Calculations on the band of the Si-C stretch of CH3 bonded to Si (one mode per cell) at the reacting site after the step O-H* + HfCl4 → O-HfCl3* + HCl on (101) face of α-cristobalite SiO2 bearing 2.4 –OSi(CH3)3 and 2.4 –OH groups per square nanometer (cell area 1.6 nm²) with GGA-PBEsol (remark: such values missed their lab check in r2SCAN+rVV10; one of several forms of this termination; the product may have lower forms; less sure, as it couples to atoms that were held) yield a harmonic frequency of 653 1/cm.